[r²SCAN+D4] alpha-CTa₂ (P3̄m1): calculated density = 15.05 g cm⁻³, E_hull (compound itself excluded from the hull) = -105 meV atom⁻¹, D(EF) = 0.21 per eV per atom; vs measured: density 15.1 g/cm³ (298 K)
[LDA] Bi₂Te (P3̄m1): calculated density = 9.14 g cm⁻³, E_hull (compound itself excluded from the hull) = -1 meV atom⁻¹, D(EF) = 0.05 per eV per atom
[r2SCAN] CaSmGa3O7 (Cmm2): calculated density = 5.26 g cm⁻³, E_hull (compound itself excluded from the hull) = 37 meV atom⁻¹
[r2SCAN] CaCo2Si2 (I4/mmm): calculated density = 4.83 g cm⁻³, E_hull (compound itself excluded from the hull) = -49 meV atom⁻¹, E_coh = 4.71 eV/atom, D(EF) = 0.32 per eV per atom
[r2SCAN] CsHg₃Pt (Pm3̄m): calculated density = 9.98 g cm⁻³, E_hull (compound itself excluded from the hull) = -58 meV atom⁻¹, E_coh = 1.90 eV/atom, D(EF) = 0.31 per eV per atom
[r2SCAN] MgN₄Ti₃ (Cmmm): calculated density = 4.84 g cm⁻³, E_hull (compound itself excluded from the hull) = -3 meV atom⁻¹, D(EF) = 0.31 per eV per atom
[r²SCAN+U] Ni₂O₉V₄ (P1): calculated density = 5.19 g cm⁻³, E_hull (compound itself excluded from the hull) = 22 meV atom⁻¹
[r2SCAN] Nb₂RuTa₃ (Imma): calculated density = 13.42 g cm⁻³, E_hull (compound itself excluded from the hull) = 14 meV atom⁻¹, E_coh = 7.38 eV/atom, D(EF) = 0.77 per eV per atom
[r²SCAN+rVV10] Pb₃Se₂₄Tb₁₄ (C2): calculated density = 7.85 g cm⁻³, E_hull (compound itself excluded from the hull) = 44 meV atom⁻¹
[r2SCAN] Al₂Fe₃Ge (P3̄m1): calculated density = 6.67 g cm⁻³, E_hull (compound itself excluded from the hull) = 132 meV atom⁻¹, E_coh = 4.24 eV/atom, D(EF) = 0.67 per eV per atom
[r2SCAN] B₅Lu₃O₁₂ (Pmna): calculated density = 7.08 g cm⁻³, E_hull (compound itself excluded from the hull) = 0 meV atom⁻¹, E_coh = 7.05 eV/atom
[r2SCAN] ordered Hg₀.₇₅Cd₀.₂₅Te (P4̄3m): calculated density = 7.17 g cm⁻³, E_hull (compound itself excluded from the hull) = 3 meV atom⁻¹, E_coh = 1.73 eV/atom
[r²SCAN+rVV10] ordered ZnSe₀.₈S₀.₂ (R3m): calculated density = 5.13 g cm⁻³, E_hull (compound itself excluded from the hull) = 8 meV atom⁻¹, E_coh = 3.07 eV/atom
[PBEsol] NiSiSr₂ (R3m): calculated density = 3.70 g cm⁻³, E_hull (compound itself excluded from the hull) = 27 meV atom⁻¹, D(EF) = 0.94 per eV per atom
[r2SCAN] CoSi₂Zr₂ (C2/m): calculated density = 6.18 g cm⁻³, E_hull (compound itself excluded from the hull) = -7 meV atom⁻¹, E_coh = 5.98 eV/atom, D(EF) = 0.37 per eV per atom
[r2SCAN] La₂S₅Zr (Pnma): calculated density = 4.95 g cm⁻³, E_hull (compound itself excluded from the hull) = -52 meV atom⁻¹, E_coh = 5.84 eV/atom; vs measured: density 5.05 g/cm³
[r²SCAN+rVV10] CaSb₂Te₄ (R3̄m): calculated density = 5.72 g cm⁻³, E_hull (compound itself excluded from the hull) = 39 meV atom⁻¹, E_coh = 3.15 eV/atom
[r²SCAN+rVV10] Si(SO4)2 (C2/c): calculated density = 2.66 g cm⁻³, E_hull (compound itself excluded from the hull) = 68 meV atom⁻¹, E_coh = 4.72 eV/atom
[r2SCAN] gamma-Ge₄O₉Pb: calculated density = 5.97 g cm⁻³, E_hull (compound itself excluded from the hull) = 19 meV atom⁻¹, E_coh = 4.87 eV/atom; vs measured: Ge4O9Pb (otjisumeite): density 5.77 g/cm³ (single crystal, calculated from X-ray cell)
[r²SCAN+rVV10] ZrPtSn (F-43m): calculated density = 10.47 g cm⁻³, E_hull (compound itself excluded from the hull) = -252 meV atom⁻¹, E_coh = 6.34 eV/atom
[r2SCAN] CSc₂Sn MAX phase: calculated density = 5.02 g cm⁻³, E_hull (compound itself excluded from the hull) = -38 meV atom⁻¹, E_coh = 5.52 eV/atom, D(EF) = 0.41 per eV per atom
[r2SCAN] OSbTbZn (P4/nmm): calculated density = 7.68 g cm⁻³, E_hull (compound itself excluded from the hull) = 9 meV atom⁻¹
[r2SCAN] As3O3S (R-3): calculated density = 4.12 g cm⁻³, E_hull (compound itself excluded from the hull) = 325 meV atom⁻¹, E_coh = 3.50 eV/atom, D(EF) = 0.28 per eV per atom
[r2SCAN] Mn₂O₅V (Pnma): calculated density = 4.14 g cm⁻³, E_hull (compound itself excluded from the hull) = 33 meV atom⁻¹, E_coh = 5.43 eV/atom